Within r2SCAN, ZnHfN2 (11-20) (P3m1) (t_film = 9.7 Å) is found to have a CBM depth below vacuum of 2.0 eV.
Within HSE06, Be incorporated on the B sublattice in BaB2VO6 (R-3) (1 in every 8 substituted) (remark: doubtful: it includes the strain energy of another functional's geometry) is found to have an energy of substitution of 2.1 eV.